We ran optB88-vdW//rev-vdW-DF2 on the reaction Ti(N(CH3)2)2Cl2* + Al* → Ti(N(CH3)2)2Cl* + AlCl* on Al-terminated Al3Ti(110) (remark: the same calculation in rev-vdW-DF2 missed its lab check; a lower path, on which other bonds change too, may exist) and found that its Ea relative to separately adsorbed reactants is 0.98 eV.

We ran harmonic transition-state theory on rev-vdW-DF2 on the surface reaction MoHI₃_ads → MoI₃_ads + H_ads on single-crystal Mo(110) (remark: this method missed its lab check on barriers; a bond is so stretched that an adsorbate may be little more than its pieces) and found that its log10 of the reverse rate constant in s⁻¹ at 300 °C, per site at unit coverages is 9.6.

When an intermediate of the gas-phase ligand exchange Ru(C2H5)Cp(CO)2 + AlH3 → RuH(C2H5)(CO)2 + AlH2Cp (singlet, with both the old and the new bonds) is calculated with ωB97M-V//ωB97X-D3(BJ) (remark: not checked against measurements), the ΔH(298 K) relative to separated reactants is -68.4 kJ mol⁻¹.

We ran HISS on F on N's site next to a vacancy of Ga in wurtzite GaN in P63mc (net spin 2 μB at charge +1 and 1 μB at charge 0) (remark: the spin is unsure; such values missed their lab check) and found that its full width at half maximum of the emission band at 0 K for electron capture at charge +1 is 0.45 eV and its photoluminescence linewidth at 0 K for recombination of a valence-band hole with the defect in charge state 0 is 0.42 eV.

We ran r2SCAN meta-GGA on an In atom (bonded to 6 O; 3.69 Å from the defect) at an O vacancy holding one H (charge -1; as H on metal; the missing O was bonded to 1 In, 1 Ga and 2 Zn; nearest metals In at 1.8 Å, Zn at 2.0 Å, Zn at 2.3 Å, Ga at 2.7 Å and Ga at 3.5 Å) in amorphous In-Ga-Zn-O (In:Ga:Zn = 2:1:1) (remark: not checked against measurements; a learned potential made the glass; it may ionize in a larger cell; metals trap two of the electrons, and in HSE06 such forms are almost never as stable as charge +1; without the cell's charged background, about 0.2 eV higher per unit of positive charge; with the core hole its sign may differ) and found that its initial-state indium 1s core-electron binding energy minus its mean value in the film without defects is 0.22 eV and its ΔEB(In 1s, initial state) with respect to the same site in the defect-free cell is 0.01 eV.

When an In atom (bonded to 6 O; 3.71 Å from the defect) at an O vacancy (charge 0; the missing O was bonded to 2 In and 1 Ga; nearest metals Ga at 1.6 Å, In at 1.9 Å, In at 2.6 Å, In at 3.5 Å and In at 3.7 Å) in amorphous In-Ga-Zn-O (In:Ga:Zn = 3:1:1) is calculated with HSE06 on r2SCAN geometries (remark: such values missed their lab check, which had only other elements; a learned potential made the glass; it may ionize in a larger cell), the C_Q (e²qQ/h) of ¹¹⁵In is -257 MHz.

When an adlayer of Me-amd on Ni/Si-terminated NiSi(111) (1.54 nm² cell, Me-amd: N,N'-dimethylacetamidinate) is calculated with rev-vdW-DF2, the eΦ at an adsorbate coverage of 0.6 per nm² is 3.83 eV, the average Bader charge per adsorbate at a coverage of 0.6 nm⁻² is -0.87 e, the eΦ at an adsorbate coverage of 1.3 per nm² is 3.46 eV, the average Bader charge per adsorbate at a coverage of 1.3 nm⁻² is -1.44 e, the eΦ at an adsorbate coverage of 1.9 per nm² is 3.22 eV and the average Bader charge per adsorbate at a coverage of 1.9 nm⁻² is -1.64 e.

When Hf(NEtMe)4 adsorbed on bare InP(110) (coverage 0.68 per nm², intact) is calculated with rev-vdW-DF2//r2SCAN+rVV10 (remark: the same calculation in r2SCAN+rVV10 missed its lab check), the E_ads (negative for stable adsorption) is -1.70 eV.

When Rh interstitial in a-Si₃N₄ (charge 0, mean over cells) is calculated with DD-PBE0 on r2SCAN geometries (remark: not checked against measurements; a learned potential made the glass; the guest binds to a flaw of the glass in some cells; a lower path may be missing), the Em for migration 10 Å away from the lowest-energy site is 2.97 eV.

We ran r2SCAN+rVV10 on Ir_3/β-Si₃N₄(101̄0) with surface NH₂ and NH densities of 4.5 and 4.5 nm⁻², respectively (lowest flat-lying form) (remark: may include a change of the surface itself) and found that its minimum Ir-Ir interatomic distance in the cluster is 2.32 Å, its nearest-neighbor distance to a surface N atom is 2.10 Å, its Bader charge transfer from the cluster to the support (positive when the cluster loses electrons) is -0.44 e, its net Hirshfeld spin moment of the cluster is 3.0 Bohr magnetons and its E_adh (vs. isolated cluster at its as-adsorbed geometry, positive if bound) is 4.64 eV.

We ran HSE06 hybrid DFT on intralayer Li interstitial in free-standing monolayer 2H-MoSe₂ (remark: the same atoms are lower as another defect; not checked against measurements) and found that its binding energy of the free neutral atom to the sheet (positive if bound) is -1.09 eV.

We ran rev-vdW-DF2 on fluorine adatom on iodine-precovered iridium (111) (2.9 × 10¹⁴ I atoms/cm²) (1.03 nm² cell) and found that its shortest F-Ir distance (adsorbate F, surface Ir) is 2.00 Å.